DFT results

When the gas-phase reaction SiCl3(dmae) → SiCl3 + dmae (dmae: 2-dimethylaminoethoxo) is calculated with a collision-limit estimate on r2SCAN-D4//PBE0-D3(BJ) (remark: not checked against measurements), the upper-limit estimate of log10(k∞ / s⁻¹) at T = 200 °C is -27.4, the upper-limit estimate of log10(k∞ / s⁻¹) at T = 300 °C is -19.0 and the upper-limit estimate of log10(k∞ / s⁻¹) at T = 400 °C is -13.1. When F-precovered Mo(110) (7.1 F per nm²) with adsorbed HF (cell cross-section 1.12 nm^2) is calculated with rev-vdW-DF2 (remark: the layer rearranges into a higher form than its reference, and a lower one may exist; an adsorbed state may be short-lived), the total net Bader charge summed over the adsorbate atoms is -0.01 e, the adsorption-induced work function change is -0.20 eV and the highest adsorbate normal-mode frequency (harmonic approximation) is 2701 cm-1. When interstitial hydrogen in amorphous indium gallium zinc oxide (In:Ga:Zn = 2:1:1) (171-atom model no. 3, EF = E_CBM, chemical potential from ½H₂) is calculated with HISS (remark: a learned potential made the glass; the activation energy is too high, to judge by measurements; the highest saddle's energy is only estimated), the E_form,min + E_mig (long-range), charge +1 is 0.67 eV. When the reaction MoOF4 → MoOF4* (in which the surface's Si-H bond parts) on H-passivated Si(100)-2×1 with each dimer atom bonded to one H (10 Pa gas pressure, 1.18 nm² cell) is calculated with transition-state theory on optB88-vdW//r2SCAN+rVV10 (remark: r2SCAN+rVV10 missed its lab check on sticking probabilities; a higher saddle may lie on the way; a spin crossing wasn't calculated; an electron probably moves on adsorption; its electronic state is in doubt; other bonds change too; the path was followed in a higher electronic state; with estimated vibrations), the common logarithm of the net per-site reaction rate in s⁻¹ at 150 °C, competition from other reactions ignored is -8.7, the common logarithm of the net per-site reaction rate in s⁻¹ at 250 °C, competition from other reactions ignored is -7.0, the common logarithm of the net per-site reaction rate in s⁻¹ at 350 °C, competition from other reactions ignored is -6.4 and the common logarithm of the net per-site reaction rate in s⁻¹ at 450 °C, competition from other reactions ignored is -7.1.